Simulation summary

Calculations on Bi2TiAlO6 [P4/mmm] (at 1.5 GPa) with r2SCAN yield a DOS within ~0.2 eV of E_F of 0.288 states/eV per atom. Calculations on FePtNi3 [I4mm] (+2% biaxial strain in the (001) plane) with PBEsol yield a DOS within ~0.2 eV of E_F of 1.427 states/eV per atom, a spin polarisation near the Fermi level of -70.97 % and a highest spin moment of any atom of 2.821 μB.